Simulation summary

HSE06 run on Al4CO4 in Cmc21, orthorhombic, (010) surface, O (out of CO) termination above C (out of CO) and 2 Al, from the bulk band edges finished: electron affinity = 2.85 eV
HSE06 run on C20H26CoF8N4O10 in P-1, triclinic, (110) surface, a half-occupied layer of H termination above F (out of OFH), O (out of COH), H (out of H2N), F (out of FH2), COH (out of C2OH), O, CoC2, O, C2O (out of C2OH) and FH2, from the bulk band edges finished: electron affinity = 1.43 eV
r2SCAN run on LiSbF4 in P213, cubic, (110) surface, F termination above Li, from the bulk band edges finished: electron affinity = 2.27 eV
HSE06 run on Mn3Fe4V6O24 in P-1, triclinic, (01-1) surface, O termination above a half-occupied layer of Mn2O2 and VO2, from the bulk band edges finished: electron affinity = 4.89 eV
r2SCAN run on BaIrSbO6 in P312, trigonal, (10-10) surface, a half-occupied layer of BaO2 termination above Ir, from the bulk band edges finished: electron affinity = 4.12 eV
r2SCAN+U run on Mg3VO4 in Cmmm, (010) surface, ending in MgVO2 over Mg2O2, from the bulk band edges finished: electron affinity = -0.24 eV
r2SCAN run on HfNb3O6 in R-3, rhombohedral, (11-20) surface, O termination above O (out of NbO2), NbO (out of NbO2) and NbO, from the bulk band edges finished: electron affinity = 3.92 eV
HSE06 run on RbSO2F in P21/m, monoclinic, (001) surface, F termination above S, from the bulk band edges finished: electron affinity = 1.37 eV
r2SCAN run on TiO(SO4)·H2O in P212121, orthorhombic, (101) surface, a half-occupied layer of O termination above 2 O and O, from the bulk band edges finished: electron affinity = 5.17 eV
r2SCAN run on PrB3O6 in C2/c, monoclinic, (10-1) surface, 2 O termination above B, from the bulk band edges (remark: 4f levels left out) finished: electron affinity = 0.77 eV
HSE06 run on SrAl4O7 in Pmn21, orthorhombic, (210) surface, O termination above Al, from the bulk band edges finished: electron affinity = 4.15 eV
HSE06 run on K2Na2IrO4 in P21/c, monoclinic, (010) surface, 2 O termination above 2 Na, from the bulk band edges finished: electron affinity = 2.01 eV
HSE06 run on HgZnSe2 in Pna21, orthorhombic, (110) surface, ZnSe termination above ZnSe, from the bulk band edges finished: electron affinity = 4.93 eV
r2SCAN run on RuP2O7 in P-1, (011) surface, ending in half a plane of O over P, half a plane of O and 2 O, from the bulk band edges finished: electron affinity = 7.49 eV
HSE06 run on BaGa2O4 in Cmc21, (110) surface, ending in GaO2 over Ba, from the bulk band edges finished: electron affinity = 3.02 eV
r2SCAN+rVV10 run on BaAgScTe3 in P21/m, monoclinic, (001) surface, Te termination above Te and Sc, from the bulk band edges finished: electron affinity = 4.51 eV
r2SCAN run on marcasite FeTe2, (101) surface, Te termination above Fe, from the bulk band edges finished: electron affinity = 4.12 eV
r2SCAN run on Ca(N3)2 in Fddd, orthorhombic, (011) surface, N termination above N, N and Ca, from the bulk band edges finished: electron affinity = 2.92 eV
HSE06 run on KNaNdNbO5 in P4/nmm, (001) surface, ending in half a plane of K over O, from the bulk band edges (remark: 4f levels left out) finished: electron affinity = 0.22 eV
r2SCAN+U run on InCrO4 in Cmcm, orthorhombic, (001) surface, a half-occupied layer of In termination above O, from the bulk band edges finished: electron affinity = 5.33 eV
HSE06 run on YNiSb in F-43m, cubic, (111) surface, Y termination above Ni, from the bulk band edges finished: electron affinity = 2.79 eV
r2SCAN run on Mg3CdS4 in P-43m, cubic, (211) surface, a half-occupied layer of Mg2S2 termination above MgCdS2, from the bulk band edges finished: electron affinity = 3.44 eV
r2SCAN+rVV10 run on BaCa2Se3 in P-3m1, trigonal, (10-12) surface, BaCa2Se3 termination above BaCa2Se3, from the bulk band edges finished: electron affinity = 2.51 eV
r2SCAN run on Ga8BiAs7 in F-43m, cubic, (110) surface, Ga termination above Ga2As4, from the bulk band edges finished: electron affinity = 4.58 eV